DFT results

We ran LAK on r2SCAN geometries on an O atom (bonded to 3 Ga at 1.89 to 2.04 Å) in amorphous Ga-Zn mixed oxide with a molar Ga-to-Zn ratio of 5:1 (pristine, quenched model 7) (remark: such values missed their lab check; a learned potential made the glass) and found that its NQCC C_Q for ¹⁷O is 5.82 MHz. When an O atom (bonded to 2 In and 2 Zn at 2.07 to 2.15 Å) in amorphous mixed oxide of indium, gallium and zinc in the atomic proportions 4:1:1 (pristine, quenched model 7) is calculated with r2SCAN with semicore states (remark: such values missed their lab check; a learned potential made the glass), the NQCC C_Q for ¹⁷O is -1.96 MHz. When an O atom (bonded to 2 In and 1 Ga; 3.88 Å from the defect) at interstitial H (charge -1; as a hydroxyl; nearest metals Ga at 2.5 Å, Ga at 2.5 Å, Ga at 2.5 Å, Ga at 2.6 Å and In at 2.8 Å) in amorphous In-Ga oxide (In:Ga = 1:2) is calculated with HSE06 on r2SCAN geometries (remark: such values missed their lab check; a learned potential made the glass; metals trap two of the electrons, and in HSE06 such forms are almost never as stable as charge +1; includes a lasting rearrangement of the glass), the NQCC C_Q for ¹⁷O is 4.44 MHz. When an O atom (bonded to 1 In, 1 Ga and 2 Zn; 2.75 Å from the defect) at an O vacancy holding one H (charge -1; as H on metal; the missing O was bonded to 2 In and 2 Zn; nearest metals Zn at 1.9 Å, In at 2.1 Å, Zn at 2.7 Å, In at 3.0 Å and Ga at 3.2 Å) in amorphous mixed oxide of indium, gallium and zinc in the atomic proportions 1:1:2 is calculated with LAK on r2SCAN geometries (remark: such values missed their lab check; a learned potential made the glass; metals trap two of the electrons, and in HSE06 such forms are almost never as stable as charge +1), the NQCC C_Q for ¹⁷O is -1.15 MHz. We ran r²SCAN on an O atom (neighbours Ga at 1.88 Å (which has 4 O), In at 2.10 Å (5 O), In at 2.14 Å (5 O); 3.61 Å from the defect) at an O vacancy holding one H (charge -1; as H on metal; the missing O was bonded to 2 In, 1 Ga and 1 Zn; nearest metals In at 1.7 Å, Ga at 2.0 Å, In at 2.4 Å, Zn at 2.7 Å and Zn at 3.4 Å) in amorphous InGaZnO4 of low density (4.75 g/cm³) (remark: such values missed their lab check; a learned potential made the glass; it may ionize in a larger cell; metals trap two of the electrons, and in HSE06 such forms are almost never as stable as charge +1) and found that its NQCC C_Q for ¹⁷O is 5.25 MHz and its EFG asymmetry parameter η is 0.64. We ran r²SCAN on an O atom (bonded to 3 In and 1 Zn; to 3 In and 2 Zn without the defect; 2.22 Å from the defect) at an O vacancy holding one H (charge -1; as H on metal; the missing O was bonded to 2 In, 1 Ga and 1 Zn; nearest metals Ga at 1.9 Å, Zn at 2.1 Å, In at 2.2 Å, In at 2.4 Å and In at 3.6 Å) in amorphous mixed oxide of indium, gallium and zinc in the atomic proportions 3:2:1 (remark: such values missed their lab check; a learned potential made the glass; it may ionize in a larger cell; metals trap two of the electrons, and in HSE06 such forms are almost never as stable as charge +1) and found that its NQCC C_Q for ¹⁷O is -3.30 MHz and its EFG asymmetry parameter η is 0.43. When an O atom (bonded to 4 Zn; 3.60 Å from the defect) at an O vacancy (charge +2; the missing O was bonded to 1 Ga and 3 Zn; nearest metals Zn at 2.0 Å, Zn at 2.1 Å, Zn at 2.1 Å, Ga at 2.5 Å and Zn at 3.2 Å) in amorphous In-Ga-Zn oxide (In:Ga:Zn = 1:3:6) is calculated with r²SCAN (remark: such values missed their lab check; a learned potential made the glass; the sign means little, as η is near 1), the NQCC C_Q for ¹⁷O is -1.87 MHz and the EFG asymmetry parameter η is 0.97. When an O atom (bonded to 3 Ga; 2.41 Å from the defect) at an O vacancy holding one H (charge -1; as H on metal; the missing O was bonded to 3 Ga; nearest metals Ga at 1.6 Å, Ga at 1.8 Å, Ga at 2.5 Å, Ga at 3.4 Å and Ga at 3.6 Å) in amorphous In-Ga mixed oxide with a molar In-to-Ga ratio of 1:5 is calculated with LAK on r2SCAN geometries (remark: such values missed their lab check; a learned potential made the glass; metals trap two of the electrons, and in HSE06 such forms are almost never as stable as charge +1), the NQCC C_Q for ¹⁷O is 5.22 MHz.